Simulation summary

formula & symmetry & case & functional & remark & result \\
\hline
amorphous Ga-Zn oxide (Ga:Zn = 1:5) & - & O atom (bonded to 1 Ga and 3 Zn at 1.91 to 2.04 Å), defect-free, quenched sample 4 & LAK on r2SCAN geometries & such values missed their lab check; a learned potential made the glass & quadrupole coupling C_Q of ¹⁷O 1.37 MHz \\
(101) surface of α-cristobalite SiO$_2$ with 4.9 Q³ silanols/nm² & - & band of the Si-O stretch of OH bonded to Al and Si (one mode per cell) at the reacting site after the step O-SiMe3* + Al2Me6 → O-Al2Me5* + SiMe4 (earlier: SiMe3(NMe2) binds at O-H and loses NMe2 as HNMe2), cell area 1.6 nm² & rev-vdW-DF2 & the product may have lower forms & mean length of the stretching bonds 1.692 Å \\
fragmentation of cyclo[CH(SiCl$_3$)CHCHCHCH] into Cp and SiCl$_3$ (all species adsorbed) on the (210) plane of HfSi (Si termination, axes ordered b < c < a) & - & - & optB88-vdW//rev-vdW-DF2 & not checked against measurements & reaction energy (each species adsorbed separately) -2.10 eV \\
hafnium silicate & I4$_1$/amd & pair made of a titanium-for-hafnium substitution and an yttrium-for-hafnium substitution, charge 0, spin 1/2, about C1 symmetry, nucleus: O with 1 Si at 1.67 Å, 1 Ti at 2.04 Å and 1 Hf at 2.69 Å, 2.21 Å from the atom with the most spin & DD-PBE0 on HSE06 geometries & - & isotropic ¹⁷O hyperfine coupling a -67.4 MHz; axial ¹⁷O hyperfine coupling b (A∥ = a + 2b) -69.5 MHz; quadrupole coupling eQVzz/h of ¹⁷O 7.37 MHz; net spin on the atom (in its Voronoi cell) 0.427 electrons \\
cubic gallium phosphide & - & pair made of a silicon-for-gallium substitution and a gallium vacancy, charge -1, spin 1/2, about C1 symmetry, nucleus: P with 3 Ga at 2.32 to 2.34 Å, 3.6 Å from the atom with the most spin & DD-PBE0 on HSE06 geometries & - & net spin on the atom (in its Voronoi cell) 0.083 electrons \\
wurtzite gallium nitride & P6$_3$mc & lithium-for-gallium substitution, charge -2, C3v symmetry, local vibrational mode: the 4th highest of 7, in a phonon gap & DFT-r2SCAN & its lab check passed, but had no case like this & harmonic wavenumber 503 cm-1 \\
ZB gallium arsenide & - & pair made of gallium on the arsenic site and lithium at an interstitial site, charge state -1 & DFT-r2SCAN & such values missed their lab check; one k-point can split like atoms by about 0.3 eV & initial-state As 3d binding-energy shift from the perfect crystal (mean over 3 atoms 3.2 Å from the defect's centre) -0.20 eV; initial-state As 3d binding-energy shift from the perfect crystal (one atom 4.2 Å from the defect's centre) -0.31 eV; initial-state As 3d binding-energy shift from the perfect crystal (mean over 3 atoms 5.0 Å from the defect's centre) -0.34 eV \\
single molybdenum adatom on Al(111) whose surface layer is a quarter Zr & - & - & transition-state theory on r2SCAN+rVV10 & not checked against measurements; the adatom is metastable, as it's lower once it enters or rearranges the surface; functionals disagree on its spin; the added element's arrangement is assumed; the prefactor is assumed, and may be tenfold off & rate per path of exchange with a surface atom (25 °C) 7.6e+08 s⁻¹; rate per path of exchange with a surface atom (100 °C) 3.9e+09 s⁻¹; rate per path of exchange with a surface atom (250 °C) 2.5e+10 s⁻¹; rate per path of exchange with a surface atom (400 °C) 7.2e+10 s⁻¹ \\
SiH$_3$SiH$_2$SiH$_2$ adsorbed on Co/Si-terminated CoSi(100) precovered with 1.3 iPr-amd per nm² & - & 1.56 nm² cell, iPr-amd: N,N'-diisopropylacetamidinate & rev-vdW-DF2 & this method missed its lab check on clean surfaces & formation energy (against SiH4(g) and H2(g)) -2.74 eV \\
BN & F-43m & N on B's site, charge -1, spin 1/2, about Cs symmetry, nucleus: N with 3 B at 1.48 to 1.51 Å, with the most spin & DFT-HSE06 & - & net p spin on the atom (in its PAW sphere) 0.299 electrons \\
CFCCHC(CF$_2$)O on Al/Cu-terminated θ-CuAl$_2$(101) & - & - & rev-vdW-DF2 & this method missed its lab check; the surface itself rearranges & formation energy (against H2O(g), CH4(g), HF(g) and H2(g)) 8.39 eV \\
oxygen vacancy (V_O) in amorphous gallium zinc oxide with Ga:Zn = 5:1 & - & simulation cell of 174 atoms, sample ID 4 & HISS + transition-state theory with r2SCAN prefactors & a learned potential made the glass; not checked against measurements; corrected for the glass's own relaxation & log10 of the defect's diffusivity in cm²/s (charge +2, at 100 °C) -27.2; log10 of the defect's diffusivity in cm²/s (charge +2, at 200 °C) -21.6; log10 of the defect's diffusivity in cm²/s (charge +2, at 300 °C) -18.0; log10 of the defect's diffusivity in cm²/s (charge +2, at 400 °C) -15.4 \\
a CuInP2S6-type monolayer of CuAlP2S6 & - & in a form with no polar shift, on its own relaxed lattice & DFT-PBEsol & not checked against measurements & energy relative to the polar form 109.09 meV per 10-atom cell \\
carbon & Fd$\bar{3}$m & substitutional cadmium atom, charge -1, spin 1/2, about C3v symmetry, nucleus: C with 4 C at 1.52 to 1.55 Å, 5.38 Å from the atom with the most spin, mean of 3 alike & DD-PBE0 on HSE06 geometries & - & isotropic ¹³C hyperfine coupling a 9.43 MHz; axial ¹³C hyperfine coupling b (A∥ = a + 2b) 1.29 MHz; net spin on the atom (in its Voronoi cell) 0.009 electrons \\
monoclinic (P21/c) Hf$_{0.5}$Zr$_{0.5}$O$_2$ with La on 6.25% and Y on 6.25% of cation sites and compensating vacancies on 3.12% of O sites & - & zero pressure, one Hf$_{14}$Zr$_{14}$La$_2$Y$_2$O$_{62}$ SQS & DFT-r2SCAN & not checked against measurements & mean optical permittivity 4.61 \\
reaction Pt(CH3)2(cod)(g) + CH3CH(CH3)OH(g) → Pt(s) + CH3C(CH3)O(g) + 5 C2H2(g) + 5 H2(g) & - & cod: 1,5-cyclooctadiene & r2SCAN+rVV10//rev-vdW-DF2 & this method missed its lab check, putting depositions too far uphill & electronic reaction energy 14.37 eV; reaction free energy with each gas at 1 bar (200 °C) 6.41 eV; reaction free energy with each gas at 1 bar (300 °C) 5.06 eV; reaction free energy with each gas at 1 bar (400 °C) 3.70 eV \\
reaction Co(Me-amd)2* → Co(CH3NC(CH2)NCH3)(Me-amd)* + H* on Si-terminated CoSi2(111) precovered with 8.1 H per nm² & - & 1.49 nm² cell, Me-amd: N,N'-dimethylacetamidinate & optB88-vdW//rev-vdW-DF2 & the same calculation in rev-vdW-DF2 missed its lab check on clean surfaces' barriers; the layer has a lower arrangement that the search missed & energy of the transition state relative to the gas-phase reactant -3.07 eV \\
Al vacancy near the Si$_3$N$_4$/Al$_{0.25}$Ga$_{0.75}$N interface, polar faces of Al$_{0.25}$Ga$_{0.75}$N & - & 5.8 Å from interface 1 toward the Al$_{0.25}$Ga$_{0.75}$N bulk, metal-polar (0001) Al$_{0.25}$Ga$_{0.75}$N/Si$_3$N$_4$ boundary, bonds to 4 N & DFT-r2SCAN & one site in one model; the same calculation in HSE06 missed its lab check & transition level above valence band of Al0.25Ga0.75N (0/-1) 1.06 eV; transition level above valence band of Al0.25Ga0.75N (-1/-2) 1.43 eV; transition level above valence band of Al0.25Ga0.75N (-2/-3) 1.83 eV \\
bare Ge(100) p(2×2) surface with tilted dimers & - & Ti atom (bonded to 4 Cl, and to Ge of the surface) of intact adsorbed TiCl4, 0.78 nm⁻² coverage & r2SCAN ΔSCF on r2SCAN+rVV10 geometries & not checked against measurements; less sure for a transition metal in a compound & initial-state part of the Ti 2p3/2 shift (relative to Ti bonded to 4 Cl in gaseous TiCl4) -0.95 eV \\
rutile TiO2 & P42/mnm & Cr on Ti's site, charge +1, spin 1/2, about C1 symmetry, nucleus: Ti with 6 O at 1.92 to 2.00 Å, 2.96 Å from the atom with the most spin & r2SCAN on HSE06 geometries & not checked against measurements & quadrupole coupling eQVzz/h of ⁴⁷Ti -22.7 MHz \\
bare Cu(100) & - & surface Cu atom (bonded to 8 Cu, and to Cl of the adsorbate; 0.1 Å above the adsorbate-free surface's top heavy atom; one of 3 alike) beside reacted HCl (split into Cl (on Cu) and H (on Cu)), coverage 0.99 per nm² & r2SCAN on r2SCAN+rVV10 geometries & other products may be lower & Bader charge of Cu (ground state) 0.12 e; Bader charge of Cu (with the core hole, counting its charge) 0.60 e \\
amorphous indium-zinc oxide (5:1 In:Zn) & - & O atom (bonded to 3 In at 2.03 to 2.17 Å), pristine structure from quench run 5 & r2SCAN with semicore states & such values missed their lab check; a learned potential made the glass & quadrupole coupling C_Q of ¹⁷O 5.44 MHz \\
the reaction Ir(EtCp)(cod)* → Ir(cyclo[CCH2CH2CHCHCH2CH2CH])(EtCp)* + H* on Ir(211) precovered with 7.7 O per nm² & - & 1.82 nm² cell, cod: 1,5-cyclooctadiene & r2SCAN+rVV10//rev-vdW-DF2 & the same calculation in rev-vdW-DF2 missed its lab check on clean surfaces' barriers; the barrier may be too high, as the path starts above the reactants' lowest state & activation barrier from the adsorbed reactant 1.89 eV \\
borophosphosilicate glass with three B and two P to 14 Si (modelled as Si28B6P4O75) & - & reaction P=O + HCl → P(Cl)-OH of one molecule with one P=O bond, at the bond with the lowest transition state found & PBE0-D3(BJ) on r2SCAN+rVV10 geometries & barely checked against measurements; the glass is a bond-switching model; probably about 0.2 eV too low, to judge by coupled cluster on molecules; the molecule may have easier ways to react & activation barrier (from the molecule's lowest state beside the bond) 1.09 eV \\
monoclinic hafnium oxide & - & pair made of an aluminum-for-hafnium substitution and copper at an interstitial site, charge +1, spin 1/2, about C1 symmetry, nucleus: O with 1 Cu at 1.95 Å and 3 Hf at 2.14 to 2.23 Å, 1.95 Å from the atom with the most spin & r2SCAN on HSE06 geometries & - & quadrupole coupling eQVzz/h of ¹⁷O -3.37 MHz; net spin on the atom (in its Voronoi cell) 0.097 electrons \\
the aqueous cleavage of the Si-N bond of Si(SiH3)3-NHSiH3 (a cluster model of silicon-rich nitride) by HF2⁻ & - & 3 further explicit waters, etchant at 1 mol/L, associative path & ωB97M-V/SMD//B3LYP-D4 & this method missed its lab check; ωB97M-V's Si-N barriers are far below those from measured etch rates & gas-phase electronic part of the Gibbs energy barrier at 25 °C -46.8 kJ/mol; continuum solvation part of the Gibbs energy barrier at 25 °C 33.6 kJ/mol; zero-point part of the Gibbs energy barrier at 25 °C 4.7 kJ/mol; thermal enthalpy part of the Gibbs energy barrier at 25 °C 1.2 kJ/mol; entropic (-TΔS) part of the Gibbs energy barrier at 25 °C 51.9 kJ/mol \\
amorphous indium-gallium oxide (1:2 In:Ga) & - & O atom (bonded to 3 Ga; 2.91 Å from the defect) at an O vacancy (charge +2; the missing O was bonded to 3 Ga; nearest metals Ga at 1.9 Å, Ga at 2.2 Å, Ga at 2.6 Å, In at 2.8 Å and Ga at 3.1 Å) & LAK on r2SCAN geometries & such values missed their lab check; a learned potential made the glass; includes a lasting rearrangement of the glass & quadrupole coupling C_Q of ¹⁷O 4.78 MHz \\
zinc blende AlN with Sr on 4.17% of the cation sites and Zr on 4.17% of the cation sites & - & stress-free, one quasi-random Al44Sr2Zr2N48 cell & HSE06 on r2SCAN+rVV10 geometries & not checked against measurements & highest filled level relative to the wurtzite phase's (aligned at the anions) 0.57 eV; lowest empty level relative to the wurtzite phase's (aligned at the anions) -0.94 eV \\
AlN(10$\bar{1}$0) surface terminated by one NH$_2$ per top-layer Al and one H per top-layer N & - & reaction N-H* + AlHMe2 → N-AlMe2* + H2 (first ligand exchange), 0.93 nm² surface cell & HSE06-D3(BJ)//r2SCAN+rVV10 & not checked against measurements; includes a rearrangement after desorption & desorption energy of the gaseous product -1.12 eV \\
hydrogen interstitial (H_i) in the vicinity of the monolayer MoS$_2$/a-Al$_2$O$_3$ interface & - & 0.4 Å into monolayer MoS$_2$ from interface 2, bonded to 1 O in charge state +1 and to 1 Al in charge state -1 & HISS & one site in one model; not converged with the cell's size; its depth differs with its charge; the same calculation in HSE06 missed its lab check & transition level above valence band of monolayer MoS2 (+1/-1) 2.13 eV \\
ordered Hf$_{0.5}$Zr$_{0.5}$O$_2$ & Pc & nitrogen-for-oxygen substitution, on the O sublattice with 2 Hf and 1 Zr neighbours, average bond length 2.11 Å, total magnetization 1 μB for q = 0 and 0 μB for q = -1, in a metastable structure at q = -1 & DFT-HSE06 & one charge is never the lowest (negative U); the host also self-traps holes; such energies were too low in their lab check & vertical emission energy if radiative (hole capture at charge -1) 1.05 eV; vertical photoionization energy (hole release from charge 0) 3.49 eV \\
reaction WO2Cl2(g) + 3/2 N2H4(g) → W(s) + 3/2 N2(g) + 2 HCl(g) + 2 H2O(g) & - & - & RPBE//rev-vdW-DF2 & this method missed its lab check, putting depositions too far uphill & electronic reaction energy 0.39 eV; reaction free energy with each gas at 1 bar (200 °C) -1.89 eV; reaction free energy with each gas at 1 bar (300 °C) -2.30 eV; reaction free energy with each gas at 1 bar (400 °C) -2.70 eV \\